SrCaS6 [P-4] | BEEF-vdW | energy of formation -1.1 eV per atom
K$_{2}$AcLuSe$_{4}$ [P2/m] | PBEsol | energy of formation -1.7 eV per atom
Sn$_{4}$RuP$_{4}$ [P1] | HSE06 | energy of formation -0.2 eV per atom
Cr2Se3 [R-3c] | rSCAN (remark: doubtful: it includes the strain energy of another functional's geometry) | energy of formation -0.8 eV per atom [lab value: Cr2Se3 (γ): formation enthalpy = -246.7 kJ/mol (298 K)]
Ba4Ag3AuAs2P2 [Imm2] | PET-OMat-S (machine-learned potential) | energy of formation -0.8 eV per atom
TiPt2Se5Te [Cm] | r²SCAN+D3(BJ) | energy of formation -0.6 eV per atom
NbNiRhAl$_{3}$ [I4/mmm] | r²SCAN-L | energy of formation -0.7 eV per atom
Re$_{2}$GaC [R3m] | SevenNet-0 (machine-learned potential) (remark: doubtful: it relaxed to a cell whose proportions differ from the given one's by over 8%) | energy of formation 0.1 eV per atom
Cs$_{2}$LiAg$_{3}$F$_{6}$ [C2] | MS0 (remark: doubtful: it includes the strain energy of another functional's geometry) | energy of formation -1.8 eV per atom
Pb5SSe3Te [R3m] | r2SCAN | energy of formation -0.6 eV per atom
HfMoSi [Ima2] | HSE06 (remark: doubtful: it includes the strain energy of another functional's geometry) | energy of formation -0.6 eV per atom
CrFeSe$_{2}$ [P$\bar{4}$m2] | r²SCAN+rVV10 (remark: not the ground state; doubtful) | energy of formation -0.2 eV per atom
KAlSi [P6$_{3}$/mmc] | vdW-DF | energy of formation -0.2 eV per atom
Ga$_{4}$Al$_{3}$N$_{7}$ [R3m] | PBEsol | energy of formation -0.7 eV per atom
YLuVAsO$_{8}$ [I$\bar{4}$m2] | r²SCAN+D3(BJ)-ATM | energy of formation -3.0 eV per atom
La$_{3}$Au$_{3}$BiSbPH$_{3}$ [R3] | HSE06 | energy of formation -0.8 eV per atom
ordered AgInSe0.5S0.5Te [C2] | r2SCAN | energy of formation -0.4 eV per atom
ZrCdCu [P$\bar{6}$m2] | HSE06 (remark: doubtful: it includes the strain energy of another functional's geometry) | energy of formation -0.1 eV per atom
In$_{2}$HfCl$_{2}$Br$_{4}$ [C2/m] | PET-OMAD-S (machine-learned potential) | energy of formation -1.3 eV per atom
Rb3AuBr2 [I4/mmm] | PBEsol | energy of formation -1.3 eV per atom
In$_{6}$WO$_{12}$ [R$\bar{3}$] | PBEsol | energy of formation -1.8 eV per atom
Cd$_{3}$HgSSeTe$_{2}$ [Cm] | PBEsol | energy of formation -0.4 eV per atom
TlAlS$_{2}$ [I4/mcm] | LAK (remark: doubtful: it includes the strain energy of another functional's geometry) | energy of formation -1.0 eV per atom
ZrWSe$_{3}$Te [P3m1] | SCAN (remark: doubtful: it includes the strain energy of another functional's geometry) | energy of formation -0.7 eV per atom
Sc$_{6}$Al$_{2}$CO [Fm$\bar{3}$m] | SCAN | energy of formation -1.2 eV per atom
TiAu$_{3}$ [I4/mmm] | r²SCAN+SOC | energy of formation -0.3 eV per atom
WV$_{2}$SiC$_{4}$ [P3m1] | r2SCAN | energy of formation 0.1 eV per atom
SrLaRu2Ge2 [P4mm] | AM05 | energy of formation -0.6 eV per atom
TiTa$_{4}$NbC$_{6}$ [P3m1] | optB86b-vdW | energy of formation -0.7 eV per atom
BaSr$_{2}$SnO [P4/mmm] | PBEsol | energy of formation -1.5 eV per atom
BaGeF$_{6}$ [Fm$\bar{3}$m] | SCAN+rVV10 | energy of formation -3.3 eV per atom
CaInAsO [P6$_{3}$mc] | MS-PBEl | energy of formation -1.4 eV per atom